Simulation summary

We ran GGA-PBE on Na2LiSb [Cmcm] and found that its formation energy per atom is -0.45 eV atom⁻¹. When Hf4CoNi [I422] is calculated with r2SCAN meta-GGA, the ρ is 12.86 g cm⁻³, the energy relative to competing phases is 47 meV per atom, the E_coh per atom is 6.06 eV atom⁻¹ and the density of states at the Fermi level is 0.63 per eV per atom. When silver carbonate [P1] is calculated with r²SCAN+D4, the ρ is 6.07 g cm⁻³ and the energy relative to competing phases is 31 meV per atom. Measurements on Ag2CO3 (P21/m) find a density of 6.077 g/cm³ (given as specific gravity). When InRhI6 [R-3] is calculated with an optimally tuned hybrid (PBE-based), the tuned short-range Fock exchange fraction α is 32.9 % and the ⟨r²⟩ − ⟨r⟩² of the Wannier function used for tuning is 2.38 Å².